Computed values

Within vdW-DF-cx, the (11-20) facet of YCuS2 (P3m1) (7.7 Å thick) is found to have an electron affinity of 2.81 eV.
Within HISS, the (100) facet of SrCuSF (P4/nmm) (5.8 Å thick) is found to have an electron affinity of 2.05 eV.
The (10-10) surface of NaICl2 (P63/mmc) (11.4 Å film) was studied in r²SCAN, where its electron affinity equals 4.68 eV.
Within SCAN+rVV10, the (11-20) facet of ordered Sn0.4Ge0.6Se0.2Te0.8 (R3m) (4.3 Å thick) is found to have an electron affinity of 3.96 eV.
Within GGA-PBEsol, the (110) surface of Sr2CaBN3 (P4/mmm) (7.8 Å film) is found to have an electron affinity of 1.74 eV.
Within r2SCAN+D3(BJ), a sheet of Bi2Sb2Se3Te3 (P2/m) (1 layer) is found to have an electron affinity of 4.83 eV.
Within HSE, the (100) facet of Cs2AuBr7 (I4/mmm) (8.0 Å thick) is found to have an electron affinity of 4.75 eV.
Within r2SCAN+D3(BJ), a freestanding sheet of USeO5 (P2_1/m) (layer count 1) is found to have an electron affinity of 5.05 eV.
Within HSE, the (010) facet of Hg3S2Se (Cc) (12.7 Å thick) is found to have an electron affinity of 4.83 eV.
Within DFT-LDA, the (010) surface of Mg2ZnO3 (Ama2) (4.0 Å film) is found to have an electron affinity of 3.74 eV.
Within GGA-PBEsol, a freestanding sheet of stannic sulfide is found to have an electron affinity of 5.20 eV.
Within HSE, the (11-20) facet of RbScTe2 (P6_3/mmc) (10.6 Å thick) is found to have an electron affinity of 2.64 eV.
The (100) facet of ordered Ge0.25Si0.75 (Pmmn) (hydrogen-terminated film, 7.8 Å thick) was studied in HSE, where its electron affinity equals 3.20 eV.
A sulfur-on-selenium substitution (site 2 of 4) in a sheet of WMo2Se4Te2 (sublattice concentration 1/12) was studied in GGA-PBEsol (remark: doubtful), where its electron affinity equals 3.94 eV.
Within AM05, the (010) facet of Cs2In2As2O (C2/m) (10.8 Å thick) is found to have an electron affinity of 2.54 eV.
Within GGA-PBEsol, the (010) facet of Ga3BNAs3 (Cm) (9.1 Å thick) is found to have an electron affinity of 4.30 eV.
The (110) facet of ordered FrBr0.4I0.6 (C2/m) (5.1 Å thick) was studied in GGA-PBEsol, where its electron affinity equals 2.02 eV.
The (11-20) facet of ordered Mg0.25Cd0.25Zn0.5Te (R3m) (8.8 Å thick) was studied in DFT-LDA, where its electron affinity equals 3.61 eV.
A sheet of 1T-HfSe2 (P-3m1) (1 layer) was studied in DFT-LDA, where its electron affinity equals 5.25 eV.
Within rSCAN, a freestanding sheet of bismoclite (bismuth(III) oxychloride) (layer count 1) is found to have an electron affinity of 4.57 eV.
The (100) facet of Tl2MnSiSe4 (I-42m) (4.0 Å thick) was studied in HSE (remark: not the ground state), where its electron affinity equals 4.69 eV.
A film with its surfaces parallel to the (10-10) planes of Rb2AgRhCl6 (roughly 12 angstroms thick, using the ordered phase's crystallographic axes, outermost rubidium atoms replaced by sodium) was studied in HISS, where its electron affinity equals 3.64 eV.
The (11-20) surface of KScSe2 (R-3m) (9.9 Å film) was studied in DFT-LDA, where its electron affinity equals 3.34 eV.
Within HISS, the (010) facet of HfVO4 (P2_1/c) (7.7 Å thick) is found to have an electron affinity of 5.48 eV.
Within HSE, the (010) facet of LuHOSe (P2_1/m) (5.8 Å thick) is found to have an electron affinity of 2.17 eV.
A freestanding sheet of ordered Hf0.8Zr0.2Se2 (C2/m) (layer count 1) was studied in r2SCAN+D3(BJ)-ATM, where its electron affinity equals 4.97 eV.
Within GGA-PBEsol, the (110) surface of M-type GdTaO4 (C2/c) (4.8 Å film) is found to have an electron affinity of 2.27 eV.
Within GGA-PBEsol, the (010) surface of Cs2Cd2SPo2 (C2/m) (4.7 Å film) is found to have an electron affinity of 2.78 eV.
Within r²SCAN, the (100) facet of RbO4Br (Pnma) (9.4 Å thick) is found to have an electron affinity of 3.15 eV.
The (100) facet of Ca3Ag2F8 (P2/m) (13.3 Å thick) was studied in r2SCAN+D3(BJ)-ATM, where its electron affinity equals 3.42 eV.
Within HSE, the (010) facet of Y4N2STe2 (C2/m) (7.9 Å thick) is found to have an electron affinity of 2.58 eV.
Within HISS, a phosphorus-on-sulfur substitution (next to 1 Mn and 2 Ni) in a sheet of MnNiS4 (sublattice concentration 1/24) (remark: doubtful) is found to have an electron affinity of 5.48 eV.